Task: estimate the r2SCAN on HSE06 geometries result for the Al-Al pair (Al_Zr–Al_Zr) in monoclinic ZrO2 (charge -1, spin 1/2, about C1 symmetry, nucleus: O with 1 Al at 1.92 Å and 1 Zr at 2.22 Å, with the most spin) (remark: this charge is never the stable one; in a test radical the isotropic part was over 25% off the all-electron value).
Answer: ¹⁷O isotropic hyperfine coupling constant -98.9 MHz and ¹⁷O dipolar hyperfine coupling T (A∥ = a_iso + 2T) -109 MHz

Q: What does rev-vdW-DF2 give for the band of the Ge-Si stretch of SiH2 bonded to Cl and Ge (one mode per cell) at the reacting site after the step SiH2Cl2(g) → SiH2Cl* + Cl* (at two bonded surface atoms (bare Ge and bare Ge)) on otherwise H-saturated Si(110) surface (1.3 nm² surface cell) (remark: the product may have lower forms; less sure, as it couples to atoms that were held)?
A: The harmonic normal-mode frequency is 324 cm^-1.

Task: estimate the HSE06-D3//r2SCAN+rVV10 result for adsorbed TaF5 on a bare monoclinic HfO2 (-111) surface (coverage 0.76 per nm², reacted: split into TaF4 (on Hf and O) and F (on Hf), 1 Ta-F bond opened) (remark: not checked against measurements; counts from the monomer, though the vapour can be largely dimers; other products may be lower).
Answer: reactive adsorption energy from the gas (negative if exothermic) -4.07 eV

Task: estimate the PBE0-D3(BJ)/SMD//B3LYP-D4 result for Si–N bond cleavage in Si(CH3)(OH)2-NHSiH3 (a cluster model of SiCN) by H2F3⁻ in aqueous solution (with 3 extra explicit water molecules and 1 M etchant, via an associative route) (remark: this method missed its lab check; in ωB97M-V/SMD it lies below a neighboring minimum, so is no barrier from that side).
Answer: ΔG‡(TS2) with respect to the separated reactants for Si–N bond scission at 25 °C 10.6 kJ mol⁻¹

Q: What does r2SCAN+rVV10 give for the etch step *Al + *NH + HF(g) + HF(g) → *Al-F + *NH-H + HF(g) (HF splitting its H-F bond over Al and NH, with a second HF as the proton's relay) on AlN(10-10) with coadsorbed NH2 (one on each surface Al) and H (one on each surface N) (cell area 0.93 nm²) (remark: other bonds change too; the saddle covers only a later part of the step; so low a frequency is only rough)?
A: The lower bound for the imaginary wavenumber at the transition state is 108 cm^-1.

Q: What does LAK on r2SCAN geometries give for germanium-doped c-BN (F-43m) (Ge on 6.25% of B sites, 5.3×10²¹ Ge atoms per cm³) (periodic dopants in charge state q = 0, undoped lattice parameters from r2SCAN, w/o SOC) (remark: not checked against measurements)?
A: The Fermi level position above the conduction band edge of the undoped host in the rigid-band approximation (RBA) at the same electron count is 1.097 eV and the density of states at E_F with the host bands unperturbed and E_F shifted to give the same electron concentration is 8.2e+21 per eV per cm³.

Q: What does r2SCAN on HSE06 geometries give for a Mn atom occupying a Hf lattice site (Mn_Hf) in HfSiO4 [I4_1/amd, No. 141] (charge +2, spin 5/2, about Cs symmetry, nucleus: Si with 4 O at 1.60 to 1.66 Å, 2.64 Å from the atom with the most spin) (remark: the isotropic part lacks core polarization)?
A: The isotropic part of the ²⁹Si hyperfine tensor is -3.64 MHz and the b(²⁹Si) (A∥ = a + 2b) is -0.67 MHz.

Task: estimate the PBEsol on HSE06 geometries result for Al on C's site next to interstitial C in C [Fd-3m] (charge -2, spin 1/2, about Cs symmetry).
Answer: total spin population on the Al atoms 0.00 electrons and total spin population on the C atoms 1.00 electrons

Q: What does r2SCAN+rVV10 give for the band of the rock of CH3 bonded to N (mixed with the antisymmetric N-C stretch of CH3 bonded to N; the lower in wavenumber of 2 such; 9 modes per cell) at the reacting site after the step O-H* + Hf(NMe2)4 → O-Hf(NMe2)3* + HNMe2 on 4H-SiC(0001):OH (1 OH per top Si) (1.0 nm² surface cell) (remark: an idealized termination; the product may have lower forms)?
A: The harmonic frequency ω of the band's lowest-frequency mode is 1069 cm^-1 and the harmonic wave number of the uppermost mode in the band is 1151 cm^-1.

Task: estimate the G0W0@ωB97X-D3(BJ)//ωB97X-D3(BJ) result for gaseous SiCl2(SMe) (name: dichloro(methanethiolato)silicon) (remark: not checked against measurements).
Answer: IE of occupied level 7, numbered from the top with degenerate levels merged 12.7 eV, IE of occupied level 8, numbered from the top with degenerate levels merged 13.0 eV, IE of occupied level 9, numbered from the top with degenerate levels merged 13.3 eV, IE of occupied level 10, numbered from the top with degenerate levels merged 13.7 eV, IE of occupied level 11, numbered from the top with degenerate levels merged 14.4 eV and IE of occupied level 12, numbered from the top with degenerate levels merged 15.6 eV

Q: What does RPBE//rev-vdW-DF2 give for the loss of one H atom from adsorbed HCHO to the Ru(0001) surface, leaving HCO* and H*, at a C2H5 precoverage of 5.9 per nm² (supercell area of 1.02 nm²)?
A: The transition-state destabilisation relative to the clean surface, both energies referenced to the gas (positive = less stable) is 0.88 eV.

Q: What does LAK on r2SCAN geometries give for an H atom (of a hydroxyl; nearest O at 1.002 and 1.67 Å; its O has Ga at 1.87 Å (which has 4 O), Zn at 1.94 Å (4 O)) at interstitial H (charge -1; as a hydroxyl; nearest metals Ga at 2.3 Å, Zn at 2.4 Å, In at 3.0 Å, Ga at 3.1 Å and In at 3.1 Å) in a-InGaZnO (In:Ga:Zn = 1:1:2) (remark: such values missed their lab check, which had only other elements; a learned potential made the glass; it may ionize in a larger cell; metals trap two of the electrons, and in HSE06 such forms are almost never as stable as charge +1)?
A: The quadrupolar coupling C_Q(²H) is 0.185 MHz and the EFG tensor asymmetry is 0.15.

Q: What does HSE06 on r2SCAN geometries give for a Ga atom (bonded to 5 O; to 4 O without the defect; 3.88 Å from the defect) at interstitial H (charge -1; as a hydroxyl; nearest metals Ga at 2.5 Å, Zn at 2.5 Å, Zn at 2.5 Å, Zn at 2.6 Å and Ga at 2.7 Å) in amorphous Ga-Zn oxide (Ga:Zn = 2:1) (remark: such values missed their lab check; a learned potential made the glass; metals trap two of the electrons; includes a lasting rearrangement of the glass)?
A: The ⁷¹Ga quadrupole coupling C_Q (eQV_zz/h) is 20.6 MHz.

Q: What does DFT (r2SCAN) give for zirconium segregated at the Ru(0001)∥Ta-terminated WC-type TaN(0001) coincidence interface (site of lowest segregation energy, one solute atom per 1.01 nm², near-coincidence match of 16:13 surface cells, in-plane rotation 13.9°, misfit accommodated by straining TaN 2.2% and 2.2%) (remark: an idealized interface, with no sites tried inside the TaN)?
A: The distance between the zirconium solute and its closest ruthenium neighbor is 2.66 angstrom, the q_Bader of the Zr solute is 1.60 e, the Hirshfeld-partitioned magnetic moment of solute Zr is 0.00 μ_B and the Voronoi volume of the Zr solute is 14.8 Å³.

Q: What does r2SCAN+rVV10 give for H2O2/Pt(111), clean surface (undissociated, 0.94 molecules/nm²) (remark: at best metastable, as a reacted form is lower in r2SCAN+rVV10)?
A: The net Bader charge of the adsorbate is 0.05 e and the ΔΦ_ads is -0.07 eV.

Q: What does transition-state theory on HSE06//r2SCAN+rVV10 with r2SCAN+rVV10's prefactor give for an isolated Ag adatom on clean anatase TiO2(101) (remark: the same calculation in r2SCAN+rVV10 missed its lab check on barriers; the program warned about an electronic state)?
A: The per-path rate constant for hopping in the lowest-barrier direction at 25 °C is 3.9e+07 s⁻¹, the per-path rate constant for hopping in the lowest-barrier direction at 100 °C is 4.7e+08 s⁻¹, the per-path rate constant for hopping in the lowest-barrier direction at 250 °C is 7.9e+09 s⁻¹ and the per-path rate constant for hopping in the lowest-barrier direction at 400 °C is 3.8e+10 s⁻¹.